Within HSE06+D3(BJ), C4Te6 in P21/c is found to have a calculated smallest direct gap of 0.912 eV.